Calculated properties

crystal; theory; shortest bond from adsorbate C to surface Ru [Å]; longest C-C bond length within the adsorbate [Å]; C-H bond length within the adsorbate [Å]
CCHCHC(C)C adsorbate on Ru(10-15); rev-vdW-DF2; 1.95; 1.49; 1.10